Within DFT-HSE06, Ni2Co(PO4)2 [P21] is found to have a largest sphere-integrated Co moment magnitude of 2.62 μB and a largest sphere-integrated Ni moment magnitude of 1.73 μB.
NpHICl [R3m] was studied in DFT-HSE06, where its computed band gap E<sub>g</sub> equals 3.5 eV.
Within DFT-r2SCAN, Y<sub>7</sub>Au<sub>2</sub>Te<sub>2</sub> [#44] is found to have a free-carrier plasma frequency of 2.34 eV, a root mean square (RMS) electron velocity on the Fermi surface of 3.04 ×10⁵ m/s, a ρ<sub>0λ</sub> product of 29.3 ×10⁻¹⁶ Ω m², a minimum plasma energy ħω_p of 1.21 eV, a maximum plasma frequency of 3.66 eV and a ρλ product along the best axis of 12.7 ×10⁻¹⁶ Ω m².
Within DFT-r2SCAN, Ho<sub>2</sub>NiSn<sub>6</sub> [#65] is found to have a 44 component of the elastic stiffness tensor in Voigt notation of 41.2 GPa, a 55 component of the elastic stiffness tensor in Voigt notation of 61.5 GPa and a 66 component of the elastic stiffness tensor in Voigt notation of 45.9 GPa.
Within DFT-r2SCAN, Ti<sub>12</sub>Al<sub>3</sub>Ge [#47] is found to have a first-neighbor distance r(Ti–Ti) of 2.52 Å, a shortest Ti–Ge distance of 2.82 Å and a shortest Ti–Al distance of 2.83 Å.
Within DFT-r2SCAN, Hf<sub>3</sub>IrCu<sub>2</sub>Al<sub>3</sub> [#189] is found to have a partial DOS of Hf 5d states at E<sub>F</sub> per eV and Hf atom of 0.98, a partial DOS of Ir 5d states at E<sub>F</sub> per eV and Ir atom of 0.39, a partial DOS of Cu 3d states at E<sub>F</sub> per eV and Cu atom of 0.18 and a partial DOS of Al 3p states at E<sub>F</sub> per eV and Al atom of 0.40.
Within r2SCAN shifted to the HSE06 gap, Ag<sub>3</sub>AuSeS [#199] is found to have a coefficient of direct absorption for 589 nm light of 19 per μm and a η<sub>max</sub> of an ideal 0.5 μm thick solar cell (direct transitions only) of 27.4 %.
Ba4RhO6 [R-3c] was studied in DFT-r2SCAN, where its Bader volume averaged over Ba sites equals 23.7 Å^3, its Bader volume averaged over Rh sites equals 11.1 Å^3 and its Bader volume averaged over O sites equals 14.2 Å^3.
Mg<sub>3</sub>NiIr<sub>2</sub>In<sub>3</sub> [#189] was studied in DFT-r2SCAN, where its optical dielectric constant (real part, 633 nm) equals -7.9 and its imaginary part of the dielectric constant at a wavelength of 633 nm equals 15.
BaIrAl3 [Pm-3m] was studied in DFT-r2SCAN, where its spectral reflectance R(λ) at 450 nm equals 51 %, its spectral reflectance R(λ) at 550 nm equals 44 %, its spectral reflectance R(λ) at 633 nm equals 41 % and its spectral reflectance R(λ) at 650 nm equals 40 %.
La3Ni2Rh6Pt [R-3m] was studied in DFT-r2SCAN, where its free-carrier plasma energy without interband screening equals 3.09 eV, its lowest principal unscreened plasma frequency equals 2.73 eV, its lowest plasmon energy equals 10.45 eV, its plasmonic figure of merit −ε′/ε″ at 633 nm equals 0.35, its fraction of incident sunlight absorbed by an opaque specimen equals 36 % and its T<sub>vis</sub> of a 10 nm film equals 19 %.
Within r2SCAN+SOC, SbPO<sub>2</sub>Cl<sub>6</sub> [#14] is found to have a spin splitting of the valence band of 0.00 meV, a valence-band spin-splitting coefficient α of 0.00 eV Å, a magnitude of the conduction-band spin splitting of 0.00 meV and a spin-splitting coefficient α<sub>CB</sub> of 0.00 eV Å.
K<sub>2</sub>Sc<sub>2</sub>ZrS<sub>6</sub> [#12] was studied in r2SCAN+rVV10 shifted to the HSE06 gap, where its index of refraction at 589 nm for light polarized perpendicular to the ab-plane equals 2.30, its refractive index at 589 nm for light polarized along a equals 2.62 and its b-axis refractive index at 589 nm equals 2.62.
Y<sub>3</sub>MgIr<sub>2</sub>PtZn<sub>2</sub> [#38] was studied in DFT-r2SCAN, where its Y 4d orbital occupancy per atom equals 2.2, its barycentre of the filled part of the Y 4d band referenced to the Fermi energy equals -2.70 eV, its Ir 5d orbital occupancy per atom equals 8.3, its barycentre of the filled part of the Ir 5d band referenced to the Fermi energy equals -2.45 eV, its Pt 5d orbital occupancy per atom equals 9.3 and its barycentre of the filled part of the Pt 5d band referenced to the Fermi energy equals -3.53 eV.
Li<sub>2</sub>MnSbSe<sub>4</sub> [#10] was studied in DFT-r2SCAN, where its zz component of the Mn electric-field-gradient tensor in its principal axis system equals 1.11 ×10²¹ V/m², its asymmetry parameter η of the Mn EFG tensor equals 0.32, its Mn NQCC (absolute value) equals 8.86 MHz, its max. NQR freq. (Mn) equals 2.61 MHz, its zz component of the Sb electric-field-gradient tensor in its principal axis system equals 2.21 ×10²¹ V/m² and its asymmetry parameter η of the Sb EFG tensor equals 0.27.
Ga2Si2O7 [C2/m] was studied in r2SCAN shifted to the HSE06 gap, where its absorption threshold for vertical transitions at α = 1 μm⁻¹ equals 5.82 eV, its computed energy difference ΔE (absorption onset minus band gap) equals 0.08 eV, its absorption threshold for vertical transitions at α = 10 μm⁻¹ equals 7.09 eV, its coefficient of direct absorption for 589 nm light equals 0.00 per μm and its η<sub>max</sub> of an ideal 0.5 μm thick solar cell (direct transitions only) equals 0.0 %.
Within r2SCAN+rVV10, Ga<sub>3</sub>AlSb<sub>4</sub> [#215] is found to have a computed volume deformation potential of the minimum direct band gap of -6.05 eV and a bulk modulus (K) of 56.3 GPa.
C<sub>15</sub>H<sub>11</sub>I<sub>2</sub>MnN<sub>3</sub> [#15] was studied in r2SCAN+rVV10, where its effective mass of electrons equals 13.00 m_e.
Within DFT-r2SCAN, InAsO4·H2O [P-1] is found to have a 45 component of the elastic stiffness tensor in Voigt notation of -0.3 GPa, a 46 component of the elastic stiffness tensor in Voigt notation of -0.4 GPa and a 56 component of the elastic stiffness tensor in Voigt notation of -1.5 GPa.
Within r2SCAN shifted to the HSE06 gap, K3CeF7 [Cm] is found to have an index of refraction at 15° to the a-axis for a wavelength of 589 nm of 1.46, a n(589 nm) at 20° from c of 1.47 and a b-axis refractive index at 589 nm of 1.48.
Sc5Se6 [C2/m] was studied in DFT-r2SCAN, where its spectral reflectance R(λ) at 450 nm equals 21 %, its spectral reflectance R(λ) at 550 nm equals 14 %, its spectral reflectance R(λ) at 633 nm equals 9 % and its spectral reflectance R(λ) at 650 nm equals 8 %.
Within DFT-r2SCAN, BaGaPO [#156] is found to have an effective mass of electrons of 0.30 m_e.
Ag2Se2O7 [P-1] was studied in DFT-HSE06, where its computed band gap E<sub>g</sub> equals 2.6 eV.
Hf<sub>2</sub>AuP [#166] was studied in DFT-r2SCAN (remark: metallic, and in good metals electrons carry most of the heat), where its K/μ equals 2.27, its longitudinal speed of sound equals 4.24 km s⁻¹, its v<sub>t</sub> equals 2.23 km s⁻¹, its average speed of sound equals 2.50 km s⁻¹, its T<sub>Debye</sub> equals 277 K and its minimum lattice thermal conductivity equals 0.67 W m-1 K-1.